Calculated properties

Q: What does PBE give for PbCdS2 (P3m1) (at 3 GPa) (remark: doubtful)?
A: The harmonic average of the effective mass of holes over crystal directions is 0.740 m_0.

Q: What does PBE+rVV10L give for HfSnO4 (P-4m2, tetragonal)?
A: The computed smallest direct gap is 1.909 eV.

Task: estimate the PBEsol result for Be4La2YScO10 (P1) (-3% uniaxial strain along [001]).
Answer: E_strain 4.910 meV per atom and uniaxial stress σ (positive in tension) -4.958 GPa

Q: What does HSE06 give for elpasolite-type Cs2AgInF6?
A: The computed smallest direct gap is 3.948 eV.

Q: What does PBE give for ordered Hf0.25Zr0.75O2 (C222, orthorhombic) (+0.75% isotropic strain within the (001) plane)?
A: The electron effective mass m* is 0.66 m_0.

Task: estimate the GW (G0W0@PBE) result for Ge3SiO8 (P2/m) (+2% biaxial strain in the (100) plane).
Answer: computed Eg 4.18 eV

Q: What does PBE give for Co2NiSi6 (Immm, orthorhombic) (under 10 GPa)?
A: The a-axis length is 3.734 Å, the b lattice parameter is 5.283 Å, the cell parameter along the c axis is 11.19 Å, the volumetric mass density is 5.189 g cm⁻³, the mean nearest-neighbour (NN) spacing is 2.278 Å and the shortest center-to-vertex distance in the Ni coordination polyhedron is 2.296 Å.

Task: estimate the PBEsol result for Sr2ZrRuO6 (I4/m, tetragonal) (-1.5% isotropic strain within the (001) plane) (remark: doubtful: the average over energy may be far from the value at the Fermi level itself, and can even change the other way).
Answer: near-Fermi-level density of states (DOS, window half-width ≈ 0.2 eV) 0.268 states/eV per atom